| Formula | Symmetry | System | Functional | Remark | Result |
|---|---|---|---|---|---|
| CdAg2SiSe2Te2 | Fmm2, No. 42 | As at the Te position (As_{Te}), 1 in 8 | HSE06 | - | computed maximum gap around the Fermi energy 0.593 eV; computed energy separation between the highest filled and lowest empty states 0.000 eV |
| TaLu3O7 | C222_1, No. 20 | La at the Lu position (La_{Lu}) (7-fold site), 1 in 12 | DD-RSH-CAM | - | computed maximum gap around the Fermi energy 6.456 eV; computed energy separation between the highest filled and lowest empty states 6.456 eV |
| AlLaGeO5 | C2/c, No. 15 | - | CAM-B3LYP | - | computed maximum gap around the Fermi energy 8.751 eV; computed energy separation between the highest filled and lowest empty states 8.751 eV |
| Zn3BeSeTe3 | Cm, No. 8 | - | DD-r2SCANH | - | computed maximum gap around the Fermi energy 2.298 eV; computed energy separation between the highest filled and lowest empty states 2.298 eV |
| Al6GaBN8 | P-4m2, No. 115 | - | MS0 | - | computed maximum gap around the Fermi energy 3.900 eV; computed energy separation between the highest filled and lowest empty states 3.900 eV |
| RuLi4H6 | R-3c, No. 167 | - | r2SCAN+SOC | - | computed maximum gap around the Fermi energy 2.724 eV; computed energy separation between the highest filled and lowest empty states 2.724 eV |
| Ba3SiO5 | I4/mcm, No. 140 | - | HSE06 | - | computed maximum gap around the Fermi energy 4.987 eV; computed energy separation between the highest filled and lowest empty states 4.987 eV |
| ScZnCrO4 | Imma | neutral Zn vacancy, 28-atom cell | optB88-vdW | - | computed maximum gap around the Fermi energy 1.377 eV; computed energy separation between the highest filled and lowest empty states 0.000 eV |
| Al2Ga2P3As | Pm, No. 6 | neutral Ga-on-Al antisite (Ga_{Al}) (next to 2 As and 2 P), 32-atom cell | r2SCAN+D3(BJ)-ATM | - | computed maximum gap around the Fermi energy 1.687 eV; computed energy separation between the highest filled and lowest empty states 1.687 eV |
| FeNa4O3 | Cc, No. 9 | neutral O-site vacancy (V_{O}) (site 1 of 3), 32-atom cell | HSE06 | doubtful: the moment doesn't fit the electron count, so bands are partly filled on this k-mesh | computed maximum gap around the Fermi energy 0.905 eV; computed energy separation between the highest filled and lowest empty states 0.000 eV; net spin magnetisation per cell 15 Bohr magnetons; highest spin magnetic moment among all atomic sites 3.407 Bohr magnetons |
| Lu3Au3Sb4 | I-43d | Sc substituting for Lu, 1 in 12 | HSE06 | - | computed maximum gap around the Fermi energy 0.964 eV; computed energy separation between the highest filled and lowest empty states 0.964 eV |
| LiH3O2 | C2/m, No. 12 | neutral H-site vacancy (V_{H}) (site 1 of 2), 48-atom cell | r2SCAN+D3(BJ) | - | computed maximum gap around the Fermi energy 3.888 eV; computed energy separation between the highest filled and lowest empty states 1.707 eV |